First-principles data

a shorted capacitor of polar (Pca21) Hf0.5Zr0.5O2 (111) between Rh(111) electrodes (6 cation planes thick, ordered alloy, fcc Rh strained to fit the film, abrupt single-domain model, polarization counted from cubic fluorite, with 1/2 O removed and 1/2 F added for each outermost cation at its top interface, polarized away from the top interface) was studied in r²SCAN+rVV10 (remark: not checked against measurements), where its zero-field out-of-plane polarisation of the structure at the film centre, referenced to the cubic fluorite phase equals 35.3 μC/cm2, its electric displacement D at the film center equals 36.7 μC/cm2, its mid-film ε⊥ (vs. bulk clamped to the film's in-plane lattice) equals -0.1 % and its average out-of-plane polar displacement of cations relative to anions in the bulk equals 0.17 Å.
Within r2SCAN, a suspended (10-10)-oriented film, 0.78 nm in thickness, of Al3Cu2 (P-3m1) (conduction along [0001] at 300 K, 7 layers of atoms, each face ending in aluminum) (remark: not checked against measurements) is found to have a ballistic Landauer conductance per unit width at μ − EF = -0.2 eV of 4.95 G₀/nm, a ballistic Landauer conductance per unit width at μ − EF = -0.1 eV of 4.98 G₀/nm, a ballistic Landauer conductance per unit width at μ − EF = +0.1 eV of 4.97 G₀/nm and a ballistic Landauer conductance per unit width at μ − EF = +0.2 eV of 4.74 G₀/nm.
V on Si's site in TiSi (Pnma) was studied in PBEsol on r²SCAN geometries (remark: not checked against measurements), where its heat of solution of vanadium (references: bulk V and bulk Si) equals 2.72 eV.
Within r2SCAN, Co (P63/mmc) (pure shear stress on the (0001) plane in the [2-1-10] direction) is found to have a shear stress based on instantaneous area at a shear strain γ of 1.4% of 1.29 GPa, a shear stress based on instantaneous area at a shear strain γ of 3.5% of 2.99 GPa, a shear stress based on instantaneous area at a shear strain γ of 7% of 5.07 GPa, a shear stress based on instantaneous area at a shear strain γ of 8.8% of 5.82 GPa and a shear stress based on instantaneous area at a shear strain γ of 10.5% of 6.20 GPa.
Within RPBE//rev-vdW-DF2, the reaction Mo(C6H6)2* → Mo(C6H6)* + C6H6* on Si-terminated tetragonal MoSi2(112) precovered with 4.8 CH3 per nm² (1.65 nm² cell) (remark: the barrier may be too high, as the path starts above the reactants' lowest state; the layer rearranges into a higher form than its reference, and a lower one may exist; the path may rise further; only an estimate, as no saddle converged) is found to have a transition-state energy relative to the gas-phase reactant of 2.48 eV.
Within RPBE on rescaled r²SCAN geometries, a suspended (110)-oriented film, 0.64 nm in thickness, of AlOs (Pm-3m) (3-layer slab) (remark: not checked against measurements) is found to have an E − E_bulk per atom at 0 K of 0.603 eV per atom and a surface excess energy based on nominal area at 0 K of 2.23 J m-2.
amorphous GaZnO_x (Ga/Zn = 5/1) (free of defects) was studied in LAK on r²SCAN geometries (remark: such values missed their lab check; a learned potential made the glass), where its highest average absolute ⁶⁷Zn quadrupole coupling constant C_Q of 8 quenched models equals 24.0 MHz, its 1σ quench-to-quench scatter of the mean absolute C_Q of ⁶⁷Zn (8 quenched samples) equals 2.3 MHz, its mean size of the quadrupole coupling C_Q of ⁷¹Ga, mean over 8 quenched samples equals 16.5 MHz, its average magnitude of the ⁷¹Ga quadrupole coupling constant C_Q, minimum of 8 quenched samples equals 15.3 MHz, its gallium-71 mean absolute C_Q (max of 8 quenched samples) equals 17.8 MHz and its 1σ variation of the mean ⁷¹Ga C_Q magnitude across 8 quenched samples equals 0.8 MHz.
Within HSE06, Zn on Ga's site next to a vacancy of Ga in zinc-blende GaAs (F-43m) (net spin 2 μB at charge 0 and 1 μB at charge -1) (remark: the same atoms are lower as another defect; it has rearranged away from the named sites; such energies were too low in their lab check) is found to have a vertical emission energy for radiative electron capture at charge state 0 of 0.28 eV, a vertical photoionisation energy for electron release from charge state -1 of 1.33 eV and an E_abs for hole photoemission to the valence band from q = 0 (vertical) of 1.07 eV.
Within RPBE ΔSCF on r²SCAN+rVV10 geometries, a C atom (bonded to 3 H and C; one of 4 alike) of intact adsorbed SiH2(NEt2)2 on Ru(0001) with 1 ML of H in fcc sites (θ = 0.63 nm⁻²) (remark: not checked against measurements; at best metastable, as a reacted form is lower) is found to have a core-level C 1s binding-energy shift (relative to C bonded to 3 H and C in gaseous SiH2(NEt2)2, after adding the adsorbate-free surface's work function) of -0.63 eV.
The lanthanum-tantalum pair (La_Zr–Ta_Zr) in monoclinic ZrO2 (most stable configuration of each charge state) was studied in DD-r²SCAN (remark: not checked against measurements), where its Ω_rel at q = 0 equals 8.7 Å³, its strain derivative of the formation energy in charge state 0 under tensile biaxial strain in the (001) plane equals -164 meV/% and its ∂E_form/∂ε for [100] uniaxial loading with free lateral relaxation, tensile strain positive, charge 0 equals -51 meV/%.
gaseous YH(NEtMe)2⁻ (doublet, anion of: bis(ethylmethylamido)hydridoyttrium) was studied in ωB97X-D3(BJ), where its E_ZPE equals 6.056 eV.
Within r²SCAN with semicore states, an O atom (bonded to 2 In, 1 Ga and 1 Zn at 1.85 to 2.50 Å) in amorphous InGaZnO_x (In/Ga/Zn molar ratio 2/1/3) (quenched structure 4, no defects) (remark: such values missed their lab check; a learned potential made the glass; the sign means little, as η is near 1) is found to have an oxygen-17 quadrupolar coupling C_Q of 3.89 MHz.
Within rev-vdW-DF2, SiI adsorbed on the Si-terminated TaSi2(10-12) surface precovered with 15.7 Si atoms/nm² (slab area 1.53 × 10⁻¹⁴ cm² per cell) (remark: this method missed its lab check on clean surfaces; the surface itself rearranges; the layer rearranges into a lower form than its reference; the layer is metastable) is found to have a ΔEf (vs. SiH4(g), HI(g), H2(g)) of -1.37 eV and an adsorption energy difference from the bare surface (positive if weaker) of 0.32 eV.
Within HSE06, the aluminum-sulfur pair (Al_Si–S_O) in alpha-quartz SiO2 (P3221) (charge 0, spin 1/2, about C1 symmetry, nucleus: Al with 3 O at 1.69 to 1.71 Å and 1 S at 2.33 Å, part of the defect, 2.33 Å from the atom with the most spin) (remark: the isotropic part lacks core polarization) is found to have a smallest-magnitude principal component of A(²⁷Al) of -13.3 MHz, an intermediate-magnitude principal value of the ²⁷Al hyperfine tensor of -13.6 MHz and a ²⁷Al principal hyperfine constant Aii (largest in magnitude) of -13.9 MHz.
C-site P at an a-type TED in SiC (P63mc) (4H polytype, b = 1/3⟨11-20⟩, line direction [0001], slip plane (1-100), lowest-energy core found, defect spacing 10.1 Å along the line) was studied in HSE06 on r²SCAN geometries (remark: the same calculation in r2SCAN missed its lab check in Si; may not be converged with the cell's size; a better reconstructed core would probably bind less), where its defect–dislocation binding energy at midgap EF, q = 0 at the core and q = +1 in the bulk, positive for attraction equals 3.81 eV and its binding energy to the dislocation in charge state +1 (positive = attractive) equals 3.78 eV.
Within ωB97X-D3(BJ), gaseous Ti(N(CH3)2)2(CH3)Cl is found to have a dipole moment of 3.64 D.
Interstitial O (charge +2; 1.8 Å into the amorphous HfO2 from the interface; nearest its centre are O at 0.0 Å, Hf at 2.1 Å and Hf at 2.2 Å) in a stack of all-amorphous HfO2-on-SiO2 stack was studied in PBEsol on HSE06 geometries (remark: atoms' shifts narrowly missed their lab check; one small model of the interface; includes a wider rearrangement of the stack; atoms move off their sites), where its initial-state Si 2p XPS shift produced by the defect at a single atomic site 3.3 Å from its center equals 0.65 eV, its initial-state O 1s BE shift due to the defect for the atom with the lower of 2 distinct values 3.4 Å from its center equals 0.53 eV and its defect-induced ΔEB(O 1s) (initial state, one atom 3.4 Å from the defect center, higher of 2 distinct values there) equals 0.63 eV.
A zinc substitutional on titanium in rutile TiO2 (P42/mnm) (charge -1, spin 1/2, about Cs symmetry, nucleus: Zn with 6 O at 2.05 to 2.11 Å, part of the defect, 2.11 Å from the atom with the most spin) was studied in r²SCAN on HSE06 geometries (remark: this charge is never the stable one), where its CQ(⁶⁷Zn) equals 5.23 MHz and its site spin magnetisation (Voronoi-cell integration) equals 0.001 electrons.
Within harmonic transition-state theory on rev-vdW-DF2, the reaction Mo(C6H6)2* → Mo(C6H6)* + C6H6* on Mo(110) (remark: this method missed its lab check on barriers; an adsorbate's ring lies on the surface, and has nearly left its metal; the path may rise further; only an estimate, as no saddle converged) is found to have a log10 kb (s⁻¹ per site, unit coverages) at 300 °C of -18.0.
The magnesium-hydrogen pair (Mg_Al–H_i) in rhombohedral AlLaO3 (R-3c) (most stable configuration of each charge state) was studied in r2SCAN (remark: not checked against measurements), where its transition level ε(−2/0) measured from the VBM equals 3.61 eV.
Within r²SCAN+rVV10, the band of the Si-O stretch of OH bonded to Si (the higher in wavenumber of 2 such; 3 modes per cell) on amorphous Si2N2O surface terminated with 1.7 NH2, 3.4 OH and 3.4 NH groups per nm² (computational cell 1.2 nm² in area) (remark: not checked against measurements; one small patch, and a learned potential made the glass) is found to have an integrated IR absorption intensity per cell, polarised along the surface normal of 170 km/mol.
Within LAK, interstitial chlorine in a stack of amorphous Al2O3 sandwiched between Ru(0001) electrodes (d = 2.0 Å from the electrode's outermost plane, interface 1, 10.5×10¹³ cm^-2) (remark: one site in one model; only its sign was checked against measurements) is found to have a shift in electron barrier height (positive if the EWF increases) of 0.01 eV.
An O atom (neighbours Ga at 1.84 Å (which has 4 O), Zn at 1.90 Å (3 O), Zn at 2.13 Å (4 O), In at 2.37 Å (6 O); 3.01 Å from the defect) at an O vacancy (charge +2; the missing O was bonded to 1 In, 1 Ga and 1 Zn; nearest metals Zn at 2.4 Å, In at 2.9 Å, Ga at 3.2 Å, Ga at 3.3 Å and Ga at 3.4 Å) in amorphous In-Ga-Zn oxide (In:Ga:Zn = 1:3:2) was studied in r²SCAN with a full core hole (remark: such values missed their lab check; a learned potential made the glass), where its oxygen K-edge absorption threshold shift ΔE relative to the same atom in the absence of the defect equals -0.01 eV and its ΔE_centroid (O K-edge XAS, relative to the same atom without the defect) equals 0.13 eV.
Within HSE06 on r²SCAN+rVV10 geometries, Y,Ta-codoped polar orthorhombic HfO2 (Pca2₁) with 6.25% Y and 6.25% Ta on the cation sites (Hf28Y2Ta2O64 SQS supercell, one configuration, matched to the polar phase's (001) plane at +2% biaxial strain, own lowest-energy orientation) (remark: not checked against measurements) is found to have an offset of the highest occupied level from that of the polar Pca2_1 film, aligned at the anions of -0.02 eV and a conduction-band-minimum shift from the polar Pca21 film's value, anion-aligned of 0.01 eV.